compound & space group & theory & magnitude of e²qQ/h at the In site [MHz] & highest ν$_{NQR}$(In) [MHz] & Al-site V$_{zz}$ [×10²¹ V/m²] & Al quadrupolar asymmetry parameter η$_Q$ & magnitude of e²qQ/h at the Al site [MHz] & highest ν$_{NQR}$(Al) [MHz] \\
\hline
AlInCu$_2$S$_4$ & I$\bar{4}$2m & r²SCAN & 79.2 & 13.2 & -0.26 & 0.00 & 0.928 & 0.278 \\